First-principles data

According to MACE-MPA-0 (machine-learned potential), FeTi2 (I4/mmm) has a frequency of the lowest Γ-point optical mode (negative values denote imaginary frequencies) of 200.7 cm-1.
At the DFT (LDA) level, an In_Si center in Cu2SiS3 (Cmc21) (1 in 6) shows a substitution energy E_sub of 0.79 eV.